| Crystal | Space group | Case | Functional | Result |
|---|---|---|---|---|
| CoGeNiSi(100) | P21, No. 4 | slab thickness = 9.2 Å | GGA-PBE | density of states N(E) averaged over approximately EF ± 0.2 eV 0.626 states/eV per atom |
| In2SiGeO7 | Cm | - | PBEsol+D3(BJ) | CBM effective mass 0.29 m_e |